HSE06 on r²SCAN+rVV10 geometries gives the 2H polytype of WSe2 (P63/mmc) with oxygen replacing 6.25% of the selenium (2.0×10²¹ dopant atoms per cm³) (bulk layered structure, periodically repeated neutral impurities, r2SCAN+rVV10 lattice of the pure host, spin-orbit coupling not included) (remark: not checked against measurements) a change in energy on doping of the fourth-lowest level of the split conduction band edge of 0.298 eV and a spectral weight of the fourth-lowest level into which the conduction band edge splits of 19 %.

LAK on r²SCAN geometries gives 4H-SiC (P63mc) with S on 1.56% of the Si sites (7.6×10²⁰ cm⁻³) (periodic array of neutral dopants, site beside 4 C (hexagonal), at the undoped r2SCAN lattice, site symmetry m, no spin-orbit coupling) (remark: not checked against measurements; another form is close in energy, and other methods may prefer it) a change in energy on doping of the fourth-lowest level of the split conduction band edge of 0.534 eV and a spectral weight of the fourth-lowest level into which the conduction band edge splits of 7 %.